First-principles data

| formula | symmetry | system | functional | remark | result |
|---|---|---|---|---|---|
| a-SiCN:H (21 at.% H, Si46N32C26H28) | - | one Xe atom, at the minimum-energy site of one simulation cell, centre 2.56 Å from the closest atom of the guest-free glass, closest contact Xe···H = 2.65 Å | rev-vdW-DF2 on r2SCAN+rVV10 geometries | not checked against measurements; the glass is a bond-switching model | E(host + dissolved gas) − E(host) − E(free gas) -0.34 eV |
| alpha-quartz SiO2 | P3221 | vacancy of Si, charge 0, atom: Si with 4 O at 1.61 to 1.68 Å, 1.4 Å from the defect | r2SCAN | - | ground-state Bader charge of Si 3.22 e; change in Si Bader charge relative to the perfect crystal -0.01 e |
| B at a subsurface interstitial site of the Co/Si-terminated CoSi(100) surface | - | 1.3 boron atoms per nm², in the most stable of the sites lying 2.15 to 4.3 Å under the surface | RPBE on rescaled rev-vdW-DF2 geometries | the same calculation in rev-vdW-DF2 missed its lab check on pure metals; the clean slab may be magnetic; metastable, as a structure with a displaced host atom lies lower | B absorption energy E_abs referenced to gas-phase BH3 − 3/2 H2 (negative values are exothermic) 1.33 eV |
| amorphous In-Zn oxide (In:Zn = 1:2) | - | O atom (bonded to 2 In and 1 Zn; 3.41 Å from the defect) at an O vacancy holding one H (charge +1; as H on metal; the missing O was bonded to 4 In; nearest metals In at 1.9 Å, In at 2.2 Å, In at 2.5 Å, Zn at 2.9 Å and In at 2.9 Å) | LAK on r2SCAN geometries | such values missed their lab check; a learned potential made the glass | ¹⁷O C_Q 4.04 MHz |
| H-terminated Si(110) (apart from the reaction site) | - | band of the Si-H stretch of SiH bonded to three Si (2 modes per cell) at the reacting site before the step SiH2Cl2(g) → SiHCl2* + H* (at two bonded surface atoms (bare Si and bare Si)), supercell cross-section 1.3 nm² | rev-vdW-DF2 | - | average length of the stretching bonds 1.509 Å |
| Ru(CO)2 on Ru(0001) | - | - | RPBE//rev-vdW-DF2 | the same calculation in rev-vdW-DF2 missed its lab check | formation energy referenced to solid Ru and gas-phase CH4, H2O and H2 3.82 eV |
| Al(Me-amd)(C2H5)* → Al(Me-amd)* + C2H5* on the Al/Co-terminated CoAl(110) surface | - | Me-amd: N,N'-dimethylacetamidinate | RPBE//rev-vdW-DF2 | - | intrinsic activation energy of the surface step, from the adsorbed reactant 0.01 eV |
| clean (-111) face of ZrO2 in the monoclinic phase | - | O atom (bonded to C, and to Zr of the surface) of intact adsorbed acetic acid, θ = 0.75 nm⁻² | HSE06 ΔSCF on r2SCAN+rVV10 geometries | not checked against measurements; at best metastable, as a reacted form is lower | O 1s XPS chemical shift referenced to the O atom bonded to C in the free AcOH molecule -1.87 eV |
| vacuum-separated Hf0.5Zr0.5O2 (101) slab containing 5 cation planes and constructed from the tetragonal structure (space group P42/nmc) | - | 4 peroxo-type O adatom(s) per 45 Å² surface cell on each side, layer-by-layer Hf/Zr ordering, indices of the 3.6 × 3.6 × 5.2 Å bulk cell | one-shot HSE06 on r2SCAN+rVV10 orbitals and geometries | not checked against measurements; it may have no barrier to the lower form; only metastable; the k-mesh can miss a band edge | electron affinity (EA) from the bulk conduction band minimum, higher-vacuum-level face 2.95 eV; electron affinity from the bulk CBM at the surface with the lower vacuum level 2.49 eV |
| the reaction Ni(tmeda)Cl* → NiCl* + tmeda* on Si-terminated NiSi2(111) | - | tmeda: tetramethylethylenediamine | rev-vdW-DF2 | this method missed its lab check; the barrier may be far too high, as the path may not begin at the reactant's lowest pose | intrinsic activation energy of the surface step, from the adsorbed reactant 0.69 eV |
| a-InGaZnO (In:Ga:Zn = 1:1:4) | - | O atom (bonded to 1 In and 3 Zn; 3.30 Å from the defect) at an O vacancy holding one H (charge +1; as H on metal; the missing O was bonded to 1 In, 1 Ga and 1 Zn; nearest metals In at 1.8 Å, Zn at 2.5 Å, Ga at 2.6 Å, In at 3.2 Å and Zn at 3.4 Å) | r2SCAN | not checked against measurements; a learned potential made the glass; without the cell's charged background, about 0.2 eV higher per unit of positive charge; with the core hole its sign may differ | initial-state chemical shift of the O 1s binding energy from its mean in the defect-free film 0.49 eV; initial-state oxygen 1s core-electron binding energy minus that of the same atom without the defect 0.17 eV |
| Si28B6P4O75 glass (a borophosphosilicate with Si, B and P in the atomic proportions 14:3:2) | - | one Cl2 molecule | transition-state theory on PBE0-D3(BJ) on r2SCAN+rVV10 geometries | not checked against measurements; the glass is a bond-switching model; uncertain by an order of magnitude or more; a real film may be far more permeable; in some cells a lower path may be missing | log10 permeability in mol/(m s Pa) at 200 °C (dilute-gas limit, median of 5 cells) -32.9; log10 permeability in mol/(m s Pa) at 400 °C (dilute-gas limit, median of 5 cells) -27.9; log10 permeability in mol/(m s Pa) at 900 °C (dilute-gas limit, median of 5 cells) -22.7 |
| bare AlN(10-10) | - | C atom (bonded to 3 H and N; one of 2 alike) of intact adsorbed HNMe2, coverage 1.08 per nm² | r2SCAN ΔSCF on r2SCAN+rVV10 geometries | not checked against measurements | core-level C 1s binding-energy shift (relative to C bonded to 3 H and N in gaseous HNMe2) 0.08 eV; initial-state part of the C 1s shift (relative to C bonded to 3 H and N in gaseous HNMe2) 1.55 eV; final-state (screening) part of the C 1s shift (relative to C bonded to 3 H and N in gaseous HNMe2) -1.47 eV |
| bare a-InGaZnO4 surface | - | N atom (bonded to 2 C and Sn, and to Ga of the surface) of intact adsorbed Sn(NMe2)4, θ = 0.86 nm⁻² | r2SCAN+rVV10 | one small patch, and a learned potential made the glass | min. N-C bond distance 1.47 Å; longest N–C bond 1.48 Å; d(N–Sn) 2.25 Å; interatomic distance of the N-Ga bond (adsorbate to substrate) 2.05 Å; height relative to the topmost heavy atom of the surface before adsorption 0.0 Å |
| the aqueous oxidation of the Si-Si bond of SiF3-SiH3 (a cluster model of silicon) by HO2⁻ | - | 3 further explicit waters, etchant at 1 mol/L, multistep oxidation | LC-ωPBE-D3(BJ)/SMD//B3LYP-D4 | this method missed its lab check; no saddle was found, so a constrained structure stands in for it | ΔG‡(TS1) vs. separated reactants (Si–O formation, 25 °C) 29.2 kJ mol⁻¹ |
| cubic C | Fd-3m, cubic | B_i defect, in the q = +1 charge state | PBEsol | from a small supercell, whose images affect the defect strongly | d(B–C) to the closest C atom 1.33 Å; spring constant for stretching between boron and the closest carbon atom 57.4 eV/Å²; interatomic distance r(B–C) to the 2nd through 3rd closest C atoms 1.46 Å; bond-stretching force constant between boron and each of its 2nd to 3rd closest carbon atoms 30.3 eV/Å² |